Calculations on a neutral selenium-site vacancy (V_Se) in Cd2Mg2Te3Se (#5) (under selenium-rich conditions) with r²SCAN+rVV10 yield a defect formation enthalpy ΔHf of 3.58 eV.
With r²SCAN, we obtain for a neutral oxygen-site vacancy (V_O) in Nb7Ba8O24 (#164) (under oxygen-rich conditions) a defect formation enthalpy ΔHf of 5.71 eV.
With r²SCAN, we obtain for a neutral O vacancy in Sr3Ir2O9 (R-3c) (O-rich) a defect formation enthalpy ΔHf of 1.81 eV.
Calculations on a neutral oxygen-site vacancy (V_O) in NbSr2O4 (#139) (under oxygen-rich conditions) with r²SCAN yield a defect formation enthalpy ΔHf of 6.10 eV.
Calculations on a neutral oxygen-site vacancy (V_O) in Ta2CuLiO6 (#146) (under oxygen-rich conditions) with r²SCAN yield a defect formation enthalpy ΔHf of 5.44 eV.
Calculations on a neutral Co vacancy in Fe3Co4Al (P4/mmm) (Co-rich) with r²SCAN yield a defect formation enthalpy ΔHf of 1.99 eV.
With r²SCAN+rVV10, we obtain for a neutral selenium-site vacancy (V_Se) in InSbSe (#6) (under selenium-rich conditions) a defect formation enthalpy ΔHf of 2.28 eV.
With r²SCAN, we obtain for a neutral Se vacancy in CuSc5Se4 (I4/m) (Se-rich) a defect formation enthalpy ΔHf of 4.51 eV.
Calculations on a neutral zinc-site vacancy (V_Zn) in orthorhombic ZnAs (under zinc-rich conditions) with r²SCAN yield a defect formation enthalpy ΔHf of 1.08 eV.
With r²SCAN, we obtain for a neutral indium-site vacancy (V_In) in In2PtCa (#63) (under indium-rich conditions) a defect formation enthalpy ΔHf of 1.80 eV.
Calculations on a neutral molybdenum-site vacancy (V_Mo) in BaMoAs2O8 (#12) (under molybdenum-rich conditions) with r²SCAN+U yield a defect formation enthalpy ΔHf of 8.57 eV.
Calculations on a neutral platinum-site vacancy (V_Pt) in Pt2Ca3Ge3 (#63) (under platinum-rich conditions) with GGA-PBEsol yield a defect formation enthalpy ΔHf of 2.51 eV.
Calculations on a neutral gallium-site vacancy (V_Ga) in GaIr2Y2 (#71) (under gallium-rich conditions) with r²SCAN yield a defect formation enthalpy ΔHf of 2.48 eV.
With r²SCAN+U, we obtain for a neutral oxygen-site vacancy (V_O) in NiLi2O2 (#164) (under oxygen-rich conditions) a defect formation enthalpy ΔHf of 6.08 eV.
With r²SCAN+rVV10, we obtain for a neutral germanium-site vacancy (V_Ge) in ZrGeTe3 (#148) (under germanium-rich conditions) a defect formation enthalpy ΔHf of -1.20 eV.
With r²SCAN, we obtain for a neutral Si vacancy in CdZnSi2As4 (I-4) (Si-rich) a defect formation enthalpy ΔHf of 2.22 eV.
Calculations on a neutral oxygen-site vacancy (V_O) in IrFeO4 (#109) (under oxygen-rich conditions) with r²SCAN yield a defect formation enthalpy ΔHf of 2.48 eV.
Calculations on a neutral selenium-site vacancy (V_Se) in Hg2CuBSe4 (#82) (under selenium-rich conditions) with r²SCAN+rVV10 yield a defect formation enthalpy ΔHf of 1.41 eV.
With r²SCAN+rVV10, we obtain for a neutral zinc-site vacancy (V_Zn) in Zn4Te3Se (#215) (under zinc-rich conditions) a defect formation enthalpy ΔHf of 2.62 eV.
With r²SCAN+rVV10, we obtain for a neutral Te vacancy in PbY2Te4 (P2/m) (Te-rich) a defect formation enthalpy ΔHf of 3.25 eV.
With r²SCAN+rVV10, we obtain for a neutral selenium-site vacancy (V_Se) in Sn3K4Se8 (#68) (under selenium-rich conditions) a defect formation enthalpy ΔHf of 1.37 eV.
With r²SCAN, we obtain for a neutral S vacancy in CuSbS2 (Pnma) (S-rich) a defect formation enthalpy ΔHf of 1.70 eV.
Calculations on a neutral nitrogen-site vacancy (V_N) in ZrYN2 (#166) (under nitrogen-rich conditions) with r²SCAN yield a defect formation enthalpy ΔHf of 4.28 eV.
With r²SCAN+rVV10, we obtain for a neutral gallium-site vacancy (V_Ga) in Ga3Ba2Ge (#25) (under gallium-rich conditions) a defect formation enthalpy ΔHf of 1.35 eV.